Simulation summary

We ran DFT-r2SCAN on ScCoB₂ (#62) and found that its shear modulus μ is 138 GPa and its Young modulus is 337 GPa.
When the (110) surface of Hg3ZnSe4 (I-42m) is calculated with r2SCAN+rVV10, the surface formation energy is 0.36 J/m².
We ran r2SCAN+rVV10 on α-SnO (P4/nmm) and found that its D_calc is 6.61 g/cm3, its E_hull (compound itself excluded from the hull) is 217 meV/atom and its cohesive energy of the solid is 4.41 eV/atom. In experiments on it, the density is 6.45 g/cm³ (given as specific gravity) and the cohesive energy is 837.1 kJ/mol (atomisation enthalpy at 298 K).
When Zn₈Ga₁₆Ge₇N₃₂Po (#121) is calculated with r2SCANh, the E_form is -0.42 eV/atom.